Calculations on rhombohedral Sb in R-3m (-1% biaxial strain in the (11-20) plane) with PBEsol+SOC yield an energy relative to the unstrained cell of 1.685 meV/atom and a mean in-plane stress, positive in tension of -0.909 GPa.